Task: estimate the PBE result for rhombohedral CdZrN2 in R-3m, No. 166 (remark: doubtful: it includes the strain energy of another functional's geometry).
Answer: E_f -0.69 eV/atom

Q: What does WC give for Ta2W3Ge2Si8 in Fmm2 (remark: doubtful: it includes the strain energy of another functional's geometry)?
A: The E_f is -0.35 eV/atom.

Q: What does r²SCAN+rVV10 give for Ta3Sn in Pm-3n?
A: The E_f is -0.10 eV/atom.

Task: estimate the PBEsol result for NiCo2Si6 in Immm.
Answer: E_f -0.56 eV/atom

Task: estimate the PBE+D3(BJ) result for a two-dimensional structure of trigonal GeSSe in P3m1, No. 156 (1 layer).
Answer: E_f -0.17 eV/atom

Q: What does PBEsol give for trigonal Al2PAs in P3m1, No. 156 (remark: doubtful: it includes the strain energy of another functional's geometry)?
A: The E_f is -0.49 eV/atom.

Task: estimate the PBE+D3(BJ) result for rhombohedral Bi2Te3 (dibismuth tritelluride) in R-3m, No. 166.
Answer: E_f -0.23 eV/atom
Measurements on Bi2Te3 (R-3m) find a formation enthalpy of -77.4 kJ/mol (298 K).

Q: What does PBE give for tetragonal CsPbI2Cl in P4/mmm, No. 123?
A: The E_f is -1.28 eV/atom.

Task: estimate the PET-OMat-S (machine-learned potential) result for Be2Zn4TeS2Se3 in Cm.
Answer: E_f -0.68 eV/atom

Task: estimate the WC result for rock-salt PbSe in Fm-3m.
Answer: E_f -0.54 eV/atom
In experiments on it, the formation enthalpy is -102.9 kJ/mol (298 K).

Task: estimate the PBE result for orthorhombic TiPtSi in Pnma, No. 62.
Answer: E_f -1.01 eV/atom

Task: estimate the PET-OMat-S (machine-learned potential) result for rhombohedral Co3Ge2S2 in R-3m, No. 166.
Answer: E_f -0.29 eV/atom